Task: estimate the r²SCAN result for MnGeO4 in Pmn21.
Answer: shear modulus of elasticity 138 GPa and Young modulus 349 GPa

Task: estimate the r²SCAN result for tetragonal ScRu4B4 in I41/acd.
Answer: shear modulus of elasticity 101 GPa and Young modulus 268 GPa

Task: estimate the r²SCAN result for cubic ZrW2O8 in P213.
Answer: shear modulus of elasticity 32 GPa and Young modulus 88 GPa

Task: estimate the r²SCAN result for cubic Li2Zn3O4 in I-43m.
Answer: shear modulus of elasticity 43 GPa and Young modulus 116 GPa

Q: What does r²SCAN give for orthorhombic Yb2Au3Al5 in Cmc21?
A: The shear modulus of elasticity is 43 GPa and the Young modulus is 112 GPa.

Task: estimate the r2SCAN+rVV10 result for monoclinic Sc6O4Se5 in C2/m.
Answer: shear modulus of elasticity 38 GPa and Young modulus 101 GPa

Q: What does r²SCAN give for rhombohedral Li2Ca3Mg4C6P5 in R3m?
A: The shear modulus of elasticity is 54 GPa and the Young modulus is 131 GPa.

Task: estimate the r2SCAN+U result for monoclinic Cs4Cu2HgO4 in C2/m.
Answer: shear modulus of elasticity 8 GPa and Young modulus 22 GPa